{"compound": "Lu3Ni6Si2", "space_group": "Im-3m", "method": "DFT-r2SCAN", "average net Bader charge per Lu atom [e]": 1.45, "average net Bader charge per Ni atom [e]": -0.57, "average net Bader charge per Si atom [e]": -0.38}
{"compound": "CaO6PbTe", "space_group": "#149", "method": "DFT-r2SCAN", "average net Bader charge per Ca atom [e]": 1.68, "average net Bader charge per Pb atom [e]": 2.17, "average net Bader charge per Te atom [e]": 3.40, "average net Bader charge per O atom [e]": -1.21}
{"compound": "AlMn5Pt6", "space_group": "#65", "method": "DFT-r2SCAN", "average net Bader charge per Mn atom [e]": 0.97, "average net Bader charge per Pt atom [e]": -1.16, "average net Bader charge per Al atom [e]": 2.08}
{"compound": "Ca3Cl10Fr4", "space_group": "#139", "method": "r2SCAN+rVV10", "average net Bader charge per Fr atom [e]": 0.88, "average net Bader charge per Ca atom [e]": 1.59, "average net Bader charge per Cl atom [e]": -0.83}
{"compound": "BiNaO8TeW", "space_group": "#82", "method": "DFT-r2SCAN", "average net Bader charge per Na atom [e]": 0.91, "average net Bader charge per Bi atom [e]": 2.16, "average net Bader charge per W atom [e]": 3.00, "average net Bader charge per Te atom [e]": 3.22, "average net Bader charge per O atom [e]": -1.16}
{"compound": "LiSbAt4", "space_group": "C2/m", "method": "r2SCAN+rVV10", "average net Bader charge per Li atom [e]": 0.90, "average net Bader charge per Sb atom [e]": 0.81, "average net Bader charge per At atom [e]": -0.43}
{"compound": "Mo2Rh", "space_group": "#139", "method": "DFT-r2SCAN", "average net Bader charge per Mo atom [e]": 0.35, "average net Bader charge per Rh atom [e]": -0.70}
{"compound": "Sc8CoCu2", "space_group": "C2/m", "method": "DFT-r2SCAN", "average net Bader charge per Sc atom [e]": 1.18, "average net Bader charge per Co atom [e]": -3.54, "average net Bader charge per Cu atom [e]": -2.94}
{"compound": "NiRu4Y5", "space_group": "#123", "method": "DFT-r2SCAN", "average net Bader charge per Y atom [e]": 1.50, "average net Bader charge per Ni atom [e]": -1.29, "average net Bader charge per Ru atom [e]": -1.55}
{"compound": "Sr6Mg7", "space_group": "R-3m", "method": "DFT-r2SCAN", "average net Bader charge per Sr atom [e]": 0.89, "average net Bader charge per Mg atom [e]": -0.76}
{"compound": "Ba2F11V2", "space_group": "#145", "method": "r2SCAN+U", "average net Bader charge per Ba atom [e]": 1.75, "average net Bader charge per V atom [e]": 2.27, "average net Bader charge per F atom [e]": -0.73}
{"compound": "Ge3LaTa", "space_group": "#194", "method": "DFT-r2SCAN", "average net Bader charge per La atom [e]": 1.55, "average net Bader charge per Ta atom [e]": 0.88, "average net Bader charge per Ge atom [e]": -0.81}
{"compound": "Cs2GeS4", "space_group": "C2/m", "method": "r2SCAN+rVV10", "average net Bader charge per Cs atom [e]": 0.82, "average net Bader charge per Ge atom [e]": 1.39, "average net Bader charge per S atom [e]": -0.76}
{"compound": "F2OSn", "space_group": "#4", "method": "DFT-r2SCAN", "average net Bader charge per Sn atom [e]": 2.73, "average net Bader charge per O atom [e]": -1.24, "average net Bader charge per F atom [e]": -0.74}
{"compound": "AgCu2PdSc4", "space_group": "#166", "method": "DFT-r2SCAN", "average net Bader charge per Sc atom [e]": 1.54, "average net Bader charge per Pd atom [e]": -1.98, "average net Bader charge per Cu atom [e]": -1.31, "average net Bader charge per Ag atom [e]": -1.56}
{"compound": "Ba2Ga3MnPt4", "space_group": "#115", "method": "DFT-r2SCAN", "average net Bader charge per Ba atom [e]": 1.30, "average net Bader charge per Mn atom [e]": 0.80, "average net Bader charge per Pt atom [e]": -1.19, "average net Bader charge per Ga atom [e]": 0.46}
{"compound": "Rh2Sc4Zn", "space_group": "#166", "method": "DFT-r2SCAN", "average net Bader charge per Sc atom [e]": 1.47, "average net Bader charge per Rh atom [e]": -2.47, "average net Bader charge per Zn atom [e]": -0.94}
{"compound": "IMnNiO6", "space_group": "#15", "method": "r2SCAN+U", "average net Bader charge per Ni atom [e]": 1.38, "average net Bader charge per Mn atom [e]": 1.89, "average net Bader charge per I atom [e]": 3.61, "average net Bader charge per O atom [e]": -1.15}
{"compound": "EuIrSn2", "space_group": "Cmcm", "method": "DFT-r2SCAN", "average net Bader charge per Eu atom [e]": 1.31, "average net Bader charge per Ir atom [e]": -1.50, "average net Bader charge per Sn atom [e]": 0.09}
{"compound": "F6RuTlZn", "space_group": "#74", "method": "DFT-r2SCAN", "average net Bader charge per Tl atom [e]": 0.92, "average net Bader charge per Zn atom [e]": 1.54, "average net Bader charge per Ru atom [e]": 1.81, "average net Bader charge per F atom [e]": -0.71}
{"compound": "BiO3Sr", "space_group": "#15", "method": "DFT-r2SCAN", "average net Bader charge per Sr atom [e]": 1.63, "average net Bader charge per Bi atom [e]": 2.24, "average net Bader charge per O atom [e]": -1.29}
{"compound": "Au2NOTi6", "space_group": "#225", "method": "DFT-r2SCAN", "average net Bader charge per Ti atom [e]": 1.39, "average net Bader charge per Au atom [e]": -2.38, "average net Bader charge per O atom [e]": -1.55, "average net Bader charge per N atom [e]": -2.02}
{"compound": "CH6BeCl3P", "space_group": "#7", "method": "r2SCAN+rVV10", "average net Bader charge per Be atom [e]": 1.72, "average net Bader charge per C atom [e]": -0.78, "average net Bader charge per P atom [e]": 2.76, "average net Bader charge per H atom [e]": -0.19, "average net Bader charge per Cl atom [e]": -0.85}
{"compound": "CsF6K2Ti", "space_group": "#14", "method": "r2SCAN+U", "average net Bader charge per Cs atom [e]": 0.93, "average net Bader charge per K atom [e]": 0.90, "average net Bader charge per Ti atom [e]": 2.20, "average net Bader charge per F atom [e]": -0.82}